DFT results

The (11-20) surface of Ga2AlBAs4 in R3m (9.6 Å film) was studied in BEEF-vdW (remark: doubtful: it includes the strain energy of another functional's geometry), where its surface energy equals 0.49 J/m².
The (010) surface of TiWB2 in Pmc21 (9.0 Å film) was studied in PBEsol, where its surface energy equals 4.35 J/m².
Within HSE06, a (001) slab of Be1 I3 Rb1 in C2/m, No. 12 (film thickness 12.0 Å) is found to have a surface energy of 0.03 J/m².
Within PBEsol, a (10-10) slab of Al2 Ga3 Y1 in P-3m1, No. 164 (film thickness 3.9 Å) is found to have a surface energy of 1.20 J/m².
A (11-20) slab of Co1 Fe1 Mn1 Ni1 in P3m1, No. 156 (film thickness 7.3 Å) was studied in PET-OMat-S (machine-learned potential), where its surface energy equals 2.62 J/m².
Within HSE06, a (001) slab of Ag1 Sc1 Se2 in P2_12_12_1, No. 19 (film thickness 13.1 Å) is found to have a surface energy of 0.41 J/m².
Within vdW-DF-cx, a (100) slab of Ca2 Mg1 Ni2 in Immm, No. 71 (film thickness 10.3 Å) (remark: doubtful: it includes the strain energy of another functional's geometry) is found to have a surface energy of 1.09 J/m².
The (110) surface of LiGaSi in F-43m (4.1 Å film) was studied in HISS (remark: doubtful: it includes the strain energy of another functional's geometry), where its surface energy equals 0.89 J/m².
Within BEEF-vdW, a (110) slab of Ag1 Ni1 Pt4 in P4/mmm, No. 123 (film thickness 3.9 Å) (remark: doubtful: it includes the strain energy of another functional's geometry) is found to have a surface energy of 1.72 J/m².
The (001) surface of Cd2CuP2O8 in P-1 (13.0 Å film) was studied in r2SCAN+D3(BJ)-ATM, where its surface energy equals 0.56 J/m².
A (110) slab of Fe1 Ga1 Hf4 in P4/mcc, No. 124 (film thickness 9.0 Å) was studied in HSE06 (remark: doubtful: it includes the strain energy of another functional's geometry), where its surface energy equals 1.65 J/m².
Within r2SCAN, a (010) slab of double perovskite MgLa2IrO6 (film thickness 11.2 Å) is found to have a surface energy of 1.47 J/m².
Within PET-OMat-S (machine-learned potential), a (100) slab of K2 Pt1 Sb2 in Cmcm, No. 63 (film thickness 13.8 Å) is found to have a surface energy of 0.15 J/m².
A (100) slab of As1 Sr1 in Immm, No. 71 (film thickness 6.9 Å) was studied in rev-vdW-DF2 (remark: doubtful: it includes the strain energy of another functional's geometry), where its surface energy equals 0.78 J/m².
A (110) slab of Sc4 Zr5 in I4/mmm, No. 139 (film thickness 13.5 Å) was studied in r2SCAN, where its surface energy equals 1.19 J/m².
The (010) surface of AgCu2AuSn2 in Cmcm (12.6 Å film) was studied in r2SCAN+SOC (remark: doubtful: it includes the strain energy of another functional's geometry), where its surface energy equals 0.62 J/m².
Within r2SCAN, a (110) slab of C2 Pt1 U2 in I4/mmm, No. 139 (film thickness 9.8 Å) (remark: doubtful: it includes the strain energy of another functional's geometry) is found to have a surface energy of 1.36 J/m².
Within HSE06, the (11-20) surface of Ir7Rh2 in P-31m (9.4 Å film) (remark: doubtful: it includes the strain energy of another functional's geometry) is found to have a surface energy of 3.10 J/m².
A (11-20) slab of In3 La4 in R-3, No. 148 (film thickness 14.6 Å) was studied in LDA (remark: doubtful: it includes the strain energy of another functional's geometry), where its surface energy equals 0.90 J/m².
Within r2SCAN+D3(BJ), a (100) slab of tetraberyllium boride in P4/nmm, No. 129 (film thickness 8.3 Å) is found to have a surface energy of 2.54 J/m².
Within HSE06, a (0001) slab of Cu2 Mg4 Ni1 in R-3m, No. 166 (film thickness 7.0 Å) (remark: doubtful: it includes the strain energy of another functional's geometry) is found to have a surface energy of 0.84 J/m².
A (001) slab of In1 Pd4 Pt2 in C2/m, No. 12 (film thickness 12.5 Å) was studied in r2SCAN, where its surface energy equals 2.12 J/m².
Within r2SCAN, a (0001) slab of Ge1 Ir1 Zn2 in P6_3/mmc, No. 194 (film thickness 8.2 Å) is found to have a surface energy of 1.16 J/m².
A (100) slab of Ac2 Cs1 F7 in Cmmm, No. 65 (film thickness 7.8 Å) was studied in HSE06, where its surface energy equals 0.32 J/m².